Simulation summary

We ran r²SCAN on sulfur at the coincidence-lattice interface of molybdenum (110) with the titanium-terminated (111) face of TiN (site of lowest segregation energy, one solute atom per 0.98 nm², near-coincidence match of 14:13 surface cells, in-plane rotation 0.8°, misfit accommodated by straining TiN 0.2% and -2.7%) (remark: an idealized interface, with no sites tried inside the TiN) and found that its shortest S-Mo distance from the solute is 2.22 Å, its shortest S-Ti distance from the solute is 2.26 Å, its shortest S-N distance from the solute is 2.91 Å, its Bader charge of the S solute is -1.51 e, its Hirshfeld magnetic moment of the S solute is 0.00 μB and its Voronoi volume of the S solute is 11.7 Å³.